Mo1 Nb1 Se8 Ti2 (P1), antimony-on-selenium substitution (Sb_Se) (site 1 of 4), site fraction 1/32 by GFN1-xTB (tight binding) -> electronic density of states near the Fermi level (within about 0.4 eV) 1.189 states/eV per atom